{"compound": "reaction MoH2Cp2* + O* → MoH2(cyclo[CCHCHCHCH])(Cp)* + OH* on Mo(110) precovered with 11.4 O per nm²", "system": "surface cell area 1.75 nm²", "method": "rev-vdW-DF2", "remark": "this method missed its lab check on clean surfaces' barriers; an adsorbate's ring lies on the surface, and has nearly left its metal; the layer rearranges into a lower form than its reference; the layer has a lower arrangement that the search missed; the barrier may be far too high, as the path may not begin at the reactant's lowest pose; the layer rearranges into a higher form than its reference, and a lower one may exist", "reaction barrier referenced to the separately adsorbed reactants [eV]": 1.78}
{"compound": "gaseous Ru(NH2)(hfac)(CO)2", "system": "name: amidodicarbonyl(hexafluoroacetylacetonato)ruthenium", "method": "G0W0@ωB97X-D3(BJ)//ωB97X-D3(BJ)", "remark": "not checked against measurements", "vertical ionization energy from occupied level 7 (counted from the HOMO, degenerate levels as one) [eV]": 12.4, "vertical ionization energy from occupied level 8 (counted from the HOMO, degenerate levels as one) [eV]": 13.8, "vertical ionization energy from occupied level 9 (counted from the HOMO, degenerate levels as one) [eV]": 14.6, "vertical ionization energy from occupied level 10 (counted from the HOMO, degenerate levels as one) [eV]": 15.2, "vertical ionization energy from occupied level 11 (counted from the HOMO, degenerate levels as one) [eV]": 15.5, "vertical ionization energy from occupied level 12 (counted from the HOMO, degenerate levels as one) [eV]": 15.9}
{"compound": "diamond cubic Si", "system": "platinum-gallium pair (Pt(Si)–Ga(Si)), charge 0, spin 1/2, about Cs symmetry, nucleus: Ga with 3 Si at 2.39 to 2.41 Å and 1 Pt at 2.50 Å, part of the defect, 2.5 Å from the atom with the most spin", "method": "PBEsol on HSE06 geometries", "spin-up minus spin-down electron count in the atom's Voronoi cell [electrons]": 0.019}
{"compound": "the aqueous cleavage of the Ge-O bond of Ge(GeH3)2(OH)-OGeH3 (a cluster model of germanium's native oxide) by acid hydrolysis with H3O⁺", "system": "3 further explicit waters, etchant at 1 mol/L, associative path", "method": "r2SCAN-D4/SMD//B3LYP-D4", "remark": "this method missed its lab check", "ΔG of the reactant complex vs. separated reactants (25 °C) [kJ/mol]": 13.5, "relative Gibbs energy of TS1 (Ge-O formation, 25 °C, separated reactants taken as zero) [kJ/mol]": 35.6, "Gibbs free energy of the intermediate (adduct) relative to the separated reactants at 25 °C [kJ/mol]": 32.8, "ΔG(TS2, Ge–O cleavage + H transfer) vs. separated reactants at 25 °C [kJ/mol]": 30.9, "Gibbs free energy of the product complex relative to the separated reactants at 25 °C [kJ/mol]": 19.1}
{"compound": "the aqueous cleavage of the Si-O bond of Si(OH)3-OGe(OH)3 (a cluster model of SiGe's oxide) by OH⁻ with N(CH3)4⁺", "system": "3 further explicit waters, etchant at 1 mol/L, its parts already together, associative path", "method": "ωB97M-V/SMD//B3LYP-D4", "remark": "this method missed its lab check", "electronic complexation energy (reactant complex minus separated reactants) [kJ/mol]": -117.5, "electronic energy of TS1 (Si–O bond formation and H transfer) relative to the separated reactants [kJ/mol]": -66.1, "ΔE_el(separated reactants → intermediate adduct) [kJ/mol]": -103.5, "ΔE(TS2, Si–O cleavage) relative to separated reactants [kJ/mol]": -76.0, "relative electronic energy of the product complex (separated reactants set to zero) [kJ/mol]": -108.5}
{"compound": "zinc-blende SiGe", "space_group": "F-43m", "system": "vacancy-phosphorus pair (Va(Si)–P(Si)), ordered compound, not a random alloy, M_tot(q = -1) = 2 μB, M_tot(q = -2) = 1 μB", "method": "HISS", "remark": "the same atoms are lower as another defect; the spin is unsure; such values missed their lab check", "lattice relaxation energy in charge state -1, starting from the relaxed structure of charge state -2 [eV]": 0.23, "Huang–Rhys factor in charge state -1, starting from the geometry of charge state -2": 18, "effective vibrational energy ħΩ of the charge -1 state along the -1/-2 configuration coordinate [meV]": 13, "lattice relaxation energy in charge state -2, starting from the relaxed structure of charge state -1 [eV]": 0.19, "Huang–Rhys factor in charge state -2, starting from the geometry of charge state -1": 16, "effective vibrational energy ħΩ of the charge -2 state along the -1/-2 configuration coordinate [meV]": 12}
{"compound": "interstitial H near the interface of Al2O3 on cation-terminated In0.5Ga0.5As(001)", "system": "7.3 Å into the In0.5Ga0.5As from interface 1, the upper cation-terminated (001) face of In0.5Ga0.5As against Al2O3, bonded to 1 As at charge +1, bonded to 1 Ga at charge -1", "method": "DFT-HSE06", "remark": "one site in one model; this method missed its lab check", "effective correlation energy U_eff at charge state 0 [eV]": -0.64}
{"compound": "amorphous indium gallium oxide with an atomic In:Ga ratio of 1:1", "system": "random atom, no defects", "method": "HSE06 ΔSCF on r2SCAN geometries", "remark": "not checked against measurements; a learned potential made the glass", "mean shift in O 1s core-electron binding energy (ΔCEBE) across 64 sites, measured from the oxygen average in the defect-free film [eV]": 0.04, "lowest O 1s core-level shift among 64 sites, relative to the mean O 1s binding energy of the defect-free film [eV]": -1.26, "O 1s core-level binding energy shift relative to the O average in the defect-free film (maximum over 64 sites) [eV]": 1.09, "O 1s binding energy shift scatter (1σ, 64 sites) [eV]": 0.46, "average O 1s BE shift for the 15 sites with 2 In and 1 Ga nearest neighbors (vs. the O mean in the defect-free film) [eV]": -0.19, "average O 1s BE shift for the 12 sites with 2 In and 2 Ga nearest neighbors (vs. the O mean in the defect-free film) [eV]": 0.36}
{"compound": "hexagonal BN", "system": "vacancy-silicon pair (Va(N)–Si(B)), at the measured lattice, charge -1, spin 1/2, about C2 symmetry, nucleus: B with 3 N at 1.45 to 1.48 Å, 3.58 Å from the atom with the most spin", "method": "DFT-HSE06", "remark": "in a test radical the isotropic part was over 25% off the all-electron value", "boron-11 hyperfine tensor eigenvalue closest to zero [MHz]": 0.52, "¹¹B principal hyperfine component A_2 (intermediate in magnitude) [MHz]": -0.96, "principal ¹¹B hyperfine coupling constant with the largest absolute value [MHz]": 3.29, "core-polarization contribution to the ¹¹B isotropic hyperfine coupling constant [MHz]": -2.06}
{"compound": "an O vacancy with added N near the interface of amorphous Hf0.5Zr0.5O2 on amorphous SiO2", "system": "1.2 Å into the amorphous Hf0.5Zr0.5O2 from interface 1", "method": "DFT-r2SCAN", "remark": "one site in one model; a nearby site is lower; a lower state of another sort isn't counted; a lower structure may be missing; the defect moves or rebonds away from this site; includes a wider rearrangement of the stack; its depth differs with its charge; not checked against measurements", "binding energy E_b referenced to an isolated N atom, positive for a bound state, with the defect charge unchanged at +2 [eV]": 2.49}
{"compound": "amorphous Si3N4 (NH2: 4.3 nm⁻², NH: 4.3 nm⁻²)", "system": "C atom (in a molecule with no bond to the surface; bonded to 3 C and Ru; one of 2 alike) of intact adsorbed Ru(EtCp)2, adsorbate coverage of 0.86 per nm²", "method": "PBEsol ΔSCF on r2SCAN+rVV10 geometries", "remark": "not checked against measurements; one small patch, and a learned potential made the glass; the surface is metastable, as it has a lower form", "core-level C 1s binding-energy shift (relative to C bonded to 3 C and Ru in gaseous Ru(EtCp)2) [eV]": -1.00}
{"compound": "4H-SiC", "space_group": "P6_3mc", "system": "chlorine-arsenic pair (Cl(C)–As(Si)), in the hh configuration (C on h, Si on h), M = 0 μB (q = +2) and 1 μB (q = +1), metastable structure at q = +2", "method": "HISS", "remark": "depends on the cell's size; such values missed their lab check", "emission FWHM at 0 K for hole capture in charge state +1 [eV]": 0.50}
{"compound": "TaN", "space_group": "Fm-3m", "system": "isolated 1.1 nm thick (100) slab, thickness of 5 atomic planes", "method": "PBEsol + non-self-consistent spin-orbit coupling on rescaled r2SCAN geometries", "DOS at E_F [states/(eV atom)]": 0.490}
{"compound": "Al_Ge in free-standing puckered monolayer GeS", "method": "DFT-HSE06", "remark": "such sites, shapes and spins missed their lab check", "total spin magnetization for charge state -1 [μB]": 0.0, "nearest-neighbor Al–S distance in charge state -1 [Å]": 2.21, "Al Bader charge, charge state -1 [e]": 2.31}
{"compound": "Ru_Ti at the coincidence-site interface between C54 TiSi2(001) and bcc-Ta(110)", "system": "1 solute atom per 1.18 nm², 6:15 surface cell match, 10.7° rotation, Ta strained by 1.6% and 0.2%, a < b < c setting", "method": "DFT-r2SCAN", "remark": "not checked against measurements; an idealized interface, with no sites tried inside the Ta; the conductor would break within itself first", "surface segregation energy of a substitutional solute from bulk TiSi2 onto the TiSi2 fracture surface (< 0 when bound) [eV]": -1.01}
{"compound": "OsAl", "space_group": "Pm-3m", "system": "vacancy-mediated vanadium diffusion, V substituting for Os together with an Os vacancy as the initial state, whose lowest-energy solute-vacancy complex places V on an Al site", "method": "RPBE on r2SCAN geometries", "remark": "not checked against measurements; an upper bound; activation energies built on it missed their lab check", "barrier to long-range 3D migration [eV]": 2.79, "energy of the highest solute–vacancy exchange transition state above the lowest-energy solute–vacancy pair [eV]": 1.78}
{"compound": "overall deposition reaction Co(CH2CHCH2)(CO)3(g) + 3 H2O2(g) → Co(s) + 3 CO2(g) + 3 CO(g) + 11/2 H2(g)", "method": "RPBE//rev-vdW-DF2", "remark": "this method missed its lab check, putting depositions too far uphill", "ΔE_elec of reaction [eV]": -5.88, "free energy of reaction, ΔG_r, at 200 °C and a partial pressure of 1 bar for each gas [eV]": -11.47, "free energy of reaction, ΔG_r, at 300 °C and a partial pressure of 1 bar for each gas [eV]": -12.38, "free energy of reaction, ΔG_r, at 400 °C and a partial pressure of 1 bar for each gas [eV]": -13.30}
{"compound": "unpassivated (110) face of rutile-structured TiO2", "system": "ordered monolayer of the thiol C2H6S (R-SH → RS* + H*, R = ethyl, H* on a surface anion), grafting density 3.49 molecules/nm², 2 per simulation cell", "method": "BEEF-vdW on rev-vdW-DF2 geometries", "remark": "this kind of calculation missed its lab check; sensitive to the slab's thickness; such changes were mostly too negative; protons moved, so the layer isn't quite the equation's product", "ΔWF upon coating (vacuum-level offset, band bending not included) [eV]": -1.23}
{"compound": "monoclinic HfO2", "space_group": "P2_1/c", "system": "vacancy-tungsten pair (Va(Hf)–W(Hf)), spin state with total moment 0 μB for defect charge -2 and 1 μB for defect charge -3", "method": "DFT-r2SCAN", "remark": "the host also self-traps holes; such energies were too low in their lab check", "vertical luminescence energy for valence-band hole capture, initial defect charge -3 [eV]": 2.40, "vertical photoionization energy for hole emission from charge state -2 [eV]": 4.18}
{"compound": "substrate-free ZrO2 film 6 cation layers thick, cut parallel to the (001) plane of the antipolar Pbca crystal", "system": "hkl for a 10.1 × 5.3 × 5.1 Å cell, ε_biax = +3%, bare", "method": "LDA on r2SCAN+rVV10 geometries", "remark": "not checked against measurements; it may have no barrier to the lower form; only metastable", "surface energy σ (mean of both faces, relative to the equally strained crystal) [J/m²]": 1.69, "energy relative to the unstrained bulk monoclinic (P21/c) phase [meV per cation]": 654.7, "absolute vacuum-level difference between the two surfaces [eV]": 0.01}
{"compound": "amorphous indium zinc oxide with an atomic In:Zn ratio of 1:2", "system": "In atom (with a share of the trapped electrons; neighbours O at 2.19, 2.20, 2.21, 2.26 and 2.28 Å; nearest metal Zn at 2.82 Å; 6.67 Å from the defect) at interstitial H (charge -1; as a hydroxyl; nearest metals Zn at 2.7 Å, In at 2.7 Å, Zn at 2.8 Å, Zn at 3.1 Å and Zn at 3.1 Å)", "method": "r2SCAN ΔSCF", "remark": "not checked against measurements; a learned potential made the glass; it may ionize in a larger cell; metals trap two of the electrons, and in HSE06 such forms are almost never as stable as charge +1; includes a lasting rearrangement of the glass; without the cell's charged background, about 0.2 eV higher per unit of positive charge", "In 3d core-level shift (CLS) from the mean In binding energy in the pristine film [eV]": -0.33}
{"compound": "rock salt-type Zn0.67Mg0.33O:Sr (4.17% of cations)", "system": "cell and ions relaxed to zero stress, single Zn30Mg16Sr2O48 SQS cell", "method": "DFT-r2SCAN", "remark": "the same calculation in r2SCAN+rVV10 missed its lab check", "energy relative to the wurtzite phase [meV per formula unit]": 82.5}
{"compound": "oxygen-deficient ZrO2 in the antipolar Pbca phase, with 1.56% of oxygen sites empty and no charge compensation", "system": "epitaxially constrained to the polar phase's 0% biaxially strained (001) plane, in its own most stable orientation, Zr32O63 cell", "method": "r2SCAN+rVV10", "effective coordination number of Zr": 6.7, "average bond length l_av of Zr [Å]": 2.148, "effective coordination number of O": 3.4, "average bond length l_av of O [Å]": 2.146}
{"compound": "the second transition state in the aqueous cleavage of the B-O bond of B(OH)2-OSi(OH)3 (a cluster model of borosilicate glass) by HF2⁻", "system": "6 further explicit waters, etchant at 1 mol/L, associative path; at this point: H transfer", "method": "B3LYP-D4/C-PCM", "boron–oxygen separation along the bond to the leaving group [Å]": 1.537, "magnitude of the imaginary frequency ν‡ [cm⁻¹]": 204}
{"compound": "wurtzite GaN", "space_group": "P6_3mc", "system": "lithium-iron pair (Li(Ga)–Fe(Ga)), charge +1, spin 3, about Cs symmetry, nucleus: Fe with 4 N at 1.84 to 1.95 Å, part of the defect and with the most spin", "method": "DD-PBE0 on HSE06 geometries", "remark": "transition-metal guests' couplings missed their lab check; may be spin-contaminated; the orbital term is left out, and may be large", "⁵⁷Fe isotropic HFC constant [MHz]": -9.48, "iron-57 axial hyperfine constant (A∥ − A_iso)/2 [MHz]": -1.33}
{"compound": "amorphous In-Ga-Zn oxide (In:Ga:Zn = 1:2:1)", "system": "O atom (bonded to 1 In and 2 Ga at 1.91 to 2.15 Å), defect-free, quenched sample 8", "method": "r2SCAN with semicore states", "remark": "such values missed their lab check; a learned potential made the glass", "¹⁷O quadrupolar coupling constant C_Q [MHz]": 6.79}
{"compound": "hexagonal La2O3", "space_group": "P-3m1", "system": "hydrogen-aluminum pair (H(i)–Al(La)), in the q = -1 charge state", "method": "DFT-r2SCAN", "mean QTAIM charge q(La) of 2 atoms 4.5 Å from the centre of the defect [e]": 2.08, "net Bader charge of one lanthanum atom located 4.7 Å from the centre of the defect [e]": 2.08, "net Bader charge of one oxygen atom located 4.9 Å from the centre of the defect [e]": -1.36, "net Bader charge of one oxygen atom located 5.4 Å from the centre of the defect [e]": -1.44, "net Bader charge of one oxygen atom located 5.5 Å from the centre of the defect [e]": -1.41, "net Bader charge of one lanthanum atom located 6.3 Å from the centre of the defect [e]": 2.08}
{"compound": "pre-abstraction complex for Pt(CH3)2(CO)2 + CH3 → Pt(CH2)(CH3)(CO)2 + CH4 (gas phase)", "system": "total electron spin 1/2", "method": "ωB97X-D3(BJ)", "r_C–H (bond cleaved in the reaction) [Å]": 1.10, "bond order (Mayer) of the C–H bond broken on going from reactants to products": 0.95, "carbon–hydrogen distance for the bond that the reaction forms [Å]": 2.88, "MBO of the C–H bond that forms in the reaction": 0.00}
{"compound": "Sn at the Σ3 (112)[1-10] symmetric tilt grain boundary in fcc Ir", "system": "substituting for Ir 1.4 Å from the boundary plane, one solute atom per 0.72 nm²", "method": "DFT-r2SCAN", "remark": "this method missed its lab check", "E_seg relative to a substitutional site in bulk Ir (negative if bound) [eV]": -0.23}
{"compound": "N diffusion along the coincidence interface of Cu(111) with Ta-terminated trigonal Ta2N(0001)", "system": "13:9 heterointerface supercell, azimuthal angle 13.9°, misfit strain of -1.2% and -1.2% accommodated in Ta2N", "method": "DFT-PBEsol", "remark": "the same calculation in r2SCAN missed its lab check; an idealized interface; some host atoms leave their sites in the lowest form; may depend on the cell's width", "activation energy for migration of interstitial N along [-101] [eV]": 1.25, "activation energy for migration of interstitial N along [1-21] [eV]": 1.25}
{"compound": "interstitial B in a stack of amorphous Al2O3 between Ru(0001) electrodes", "system": "1.5 Å from the electrode's outer plane at interface 1, 10.5×10¹³ per cm²", "method": "DFT-PBEsol", "remark": "one site in one model; not checked against measurements", "formation energy at the electrode's Fermi level (against α-rhombohedral B) [eV]": -1.12}
{"compound": "F-43m phase of BAs with S-for-As substitution at 6.25% of the As positions (doping level 2.3×10²¹ cm⁻³)", "system": "neutral dopants arranged periodically, fixed undoped r2SCAN cell, without spin-orbit interaction", "method": "DFT-r2SCAN", "remark": "not checked against measurements", "E_F − E_C (rigid-band approximation, undoped host at the same electron concentration) [eV]": 0.440, "g(E_F) of the undoped host in the rigid-band model at equal electron concentration [per eV per cm³]": 9.4e+21}